Computed values

Within r²SCAN+SOC, the (10-10) surface of Zr3Ir2PdAl3 (space group P-62m) (12.3 Å film) (remark: doubtful: it includes the strain energy of another functional's geometry) is found to have an E_surf of 2.3 J m⁻².
Within optB88-vdW, hafnium incorporated on the yttrium sublattice in YZnNiGe2 (space group I-4m2, tetragonal) (1 in every 5 substituted) (remark: doubtful: it includes the strain energy of another functional's geometry) is found to have an energy of substitution of 1.9 eV.
A neutral silicon vacancy in YAuSi (space group P-6m2, hexagonal) (36-atom supercell, referenced to the pure elements) was studied in MS1 (remark: doubtful: it includes the strain energy of another functional's geometry), where its defect formation energy equals 1.8 eV.
Within r²SCAN, the (0001) surface of CrRh3 (space group P63/mmc) (6.3 Å film) (remark: doubtful) is found to have a computed VBM–CBM gap of 0.0 eV.
WMoRuNi (space group Pmmm, orthorhombic) was studied in r²SCAN+rVV10, where its electronic density of states near the Fermi level (within about 0.4 eV) equals 0.597 states/eV per atom.
Within rVV10, a two-dimensional structure of ordered W0.5Mo0.5Te2 (space group Cmm2, orthorhombic) (2L) is found to have a computed VBM–CBM gap of 1.0 eV.
The (100) facet of Fe2Co2Ni (space group I4mm, tetragonal) (4.9 Å thick film) was studied in GGA-PBEsol, where its E_surf equals 2.8 J m⁻².
A (10-10) slab of MgYTl (about 13 Å thick, with gold in place of the outermost thallium) was studied in GGA-PBEsol, where its electronic density of states near the Fermi level (within about 0.2 eV) equals 0.482 states/eV per atom.
Within r²SCAN, the (100) surface of LaFeSi2 (space group Cmcm) (8.2 Å film) is found to have an electronic density of states near the Fermi level (within about 0.2 eV) of 0.521 states/eV per atom, a spin polarisation near the Fermi level of -6.39 % and a maximum spin magnetic moment on a single atom of 2.603 μB.
In2Ga3Al3As8 (space group R3m, rhombohedral) was studied in r²SCAN-L (remark: doubtful: it includes the strain energy of another functional's geometry), where its formation energy from the elements equals -0.4 eV/atom.
Within HSE12, the (11-20) surface of MgCdHg2Te4 (space group R3m) (11.5 Å film) is found to have a computed VBM–CBM gap of 1.8 eV.
In experiments on bulk GaAs (cubic, F-43m), the band gap is 1.35 eV. Within HSEsol, the (100) facet of GaAs (gallium(III) arsenide) (space group P42/mnm, tetragonal) (13.8 Å thick film) is found to have a computed lowest direct band-gap energy E_dir of 1.593 eV.
Cs2CdPb (space group Cmcm, orthorhombic) was studied in HSE12s, where its computed VBM–CBM gap equals 0.5 eV.
Within HSE, CoPSe (cobalt phosphoselenide) (space group Pbca, orthorhombic) is found to have a computed VBM–CBM gap of 1.5 eV.
Within HSE, the (110) surface of Sc3In2Te6 (space group C2/m) (11.9 Å film) is found to have an IP of 4.9 eV.
Within HSE, the (110) facet of ordered Mg0.5Cd0.5S (space group Pmc21, orthorhombic) (14.1 Å thick film) is found to have an average nearest-neighbor distance of 2.432 Å, an extent of the slab's atomic coordinates along the surface normal of 12.12 Å and a closest atom–atom distance of 2.326 Å.
Within PET-OMat-S (machine-learned potential), the (11-20) facet of UCu2As2 (space group P-3m1, trigonal) (4.0 Å thick film) is found to have an E_surf of 0.9 J m⁻².
Within r²SCAN, the (110) surface of V4W5 (space group I4/mmm) (13.0 Å film) is found to have an E_surf of 3.2 J m⁻².
Within HSE12s, the (100) facet of Ga2BN3 (space group Imm2, orthorhombic) (4.4 Å thick film) is found to have a computed lowest direct band-gap energy E_dir of 2.440 eV.
Within HSE, the (10-10) facet of MgCuSb (space group P63mc, hexagonal) (7.5 Å thick film) (remark: doubtful: it includes the strain energy of another functional's geometry) is found to have an E_surf of 0.9 J m⁻².
Within sX-LDA, nitrogen incorporated on the sulfur sublattice in a sheet of ordered GaSe0.5S0.5 (1 in every 8 substituted) (remark: doubtful) is found to have a computed largest energy gap near the Fermi level of 1.160 eV.
Within GGA-PBEsol, a neutral titanium antisite on the vanadium site in ZrTi2VN4 (space group F222, orthorhombic) (calculated in a cell of 32 atoms) is found to have an average outward displacement of the defect's nearest neighbors of -0.006 Å and a maximum atomic displacement in the host lattice of 0.102 Å.
Within SOGGA, MnCoRh2Al4 (space group I4mm) (remark: doubtful: it includes the strain energy of another functional's geometry) is found to have a formation energy referenced to the P4/mmm phases of MnCo3Al4 and MnRh3Al4 of 16.90 meV atom⁻¹.
A neutral oxygen interstitial in SrIrCoO6 (space group P312, trigonal) (calculated in a cell of 27 atoms) was studied in r²SCAN, where its maximum atomic displacement in the host lattice equals 0.739 Å.